With r2SCAN, we obtain for rhombohedral HgBe4SSe4 (space group R3m) a formation enthalpy of -0.76 eV per atom.

With PBEsol, we obtain for tetragonal Ba4ZnAu (space group P4/mmm) a formation enthalpy of -0.21 eV per atom.

Calculations on K2Ca2I5Br (space group Amm2) with mBEEF yield a formation enthalpy of -1.95 eV per atom.

With HSE06, we obtain for orthorhombic InAl2BAs4 (space group Amm2) (remark: doubtful: it includes the strain energy of another functional's geometry) a formation enthalpy of -0.21 eV per atom.

With r2SCAN+SOC, we obtain for Cs3RbAu2Sb2 (space group Pm) a formation enthalpy of -0.62 eV per atom.

With MACE-MPA-0 (machine-learned potential), we obtain for monoclinic ordered CuGa0.5Al0.5TeSe (space group C2) a formation enthalpy of -0.43 eV per atom.

With PET-MAD-S 1.6 (machine-learned potential), we obtain for MgZn3SSe3 (space group Pmm2) a formation enthalpy of -1.04 eV per atom.

Calculations on orthorhombic Ag2ZnSiS2Se2 (space group Fmm2) with LDA (remark: doubtful: it includes the strain energy of another functional's geometry) yield a formation enthalpy of -0.39 eV per atom.

Calculations on tetragonal Rb2MoF4Br2 (space group I4/mmm) with r2SCAN+rVV10 yield a formation enthalpy of -2.49 eV per atom.

With r2SCAN, we obtain for Ba2SrAl2AsP3 (space group Cm) a formation enthalpy of -1.15 eV per atom.

With optB88-vdW, we obtain for monoclinic CdPbSe2 (space group C2/m) (remark: doubtful: it includes the strain energy of another functional's geometry) a formation enthalpy of -0.53 eV per atom.

With r2SCAN+SOC, we obtain for TaTi2Mo5 (space group I4/mmm) a formation enthalpy of -0.10 eV per atom.

With vdW-DF3-opt1, we obtain for tetragonal Pt2CuSi (space group P4/mmm) a formation enthalpy of -0.33 eV per atom.

Calculations on monoclinic ScYO3 (space group P2_1/m) with PBEsol yield a formation enthalpy of -3.42 eV per atom.

With revTPSS, we obtain for tetragonal Ti2Ir3Ga (space group P4/mmm) a formation enthalpy of -0.72 eV per atom.

Calculations on monoclinic Bi2GaO4F (space group C2/m) with PBEsol yield a formation enthalpy of -1.59 eV per atom.

With r2SCAN, we obtain for orthorhombic BaSrCdBr6 (space group Imm2) a formation enthalpy of -2.00 eV per atom.

With r2SCAN+D3(BJ), we obtain for trigonal Pd2GaAl2 (space group P-3m1) a formation enthalpy of -0.71 eV per atom.

Calculations on cubic Co7Ga (space group Fm-3m) with MS-B86bl (remark: doubtful: it includes the strain energy of another functional's geometry) yield a formation enthalpy of -0.10 eV per atom.

With MACE-MPA-0 (machine-learned potential), we obtain for Ta3WNi2 (space group Fmm2) a formation enthalpy of -0.18 eV per atom.

With r2SCAN+rVV10, we obtain for trigonal PtMo2S3Se3 (space group P3m1) a formation enthalpy of -0.53 eV per atom.

With r2SCAN+SOC, we obtain for orthorhombic Ru5Pt3 (space group Amm2) a formation enthalpy of 0.07 eV per atom.

Calculations on triclinic SrAs2Se3S (space group P1) with PBEsol yield a formation enthalpy of -0.63 eV per atom.

Calculations on rhombohedral Zr2Pt3In2 (space group R-3m) with BEEF-vdW yield a formation enthalpy of -0.69 eV per atom.

Calculations on hexagonal Nb2CSi (space group P6_3/mmc) with PET-OMAD-S (machine-learned potential) yield a formation enthalpy of -0.64 eV per atom.

With HSE06, we obtain for monoclinic ordered YSi0.75Ge0.25 (space group Cm) a formation enthalpy of -0.95 eV per atom.

Calculations on Mg5S2Te3 (space group I-4m2) with LDA (remark: doubtful: it includes the strain energy of another functional's geometry) yield a formation enthalpy of -1.07 eV per atom.

With r2SCAN, we obtain for tetragonal Li2HfZnIn2 (space group I4mm) a formation enthalpy of -0.26 eV per atom.

Calculations on orthorhombic ordered Ba0.5Sr0.5PdGe3 (space group Amm2) with SCAN+rVV10 yield a formation enthalpy of -0.67 eV per atom.

With HSE06+D3(BJ), we obtain for monoclinic InAlSe2Te (space group Cm) a formation enthalpy of -0.61 eV per atom.

Calculations on Sc3SeTe2 (space group Immm) with HSE06 yield a formation enthalpy of -1.42 eV per atom.

Calculations on cubic ordered Y3Sn0.5Si0.5C (space group Fm-3m) with r2SCAN yield a formation enthalpy of -0.72 eV per atom.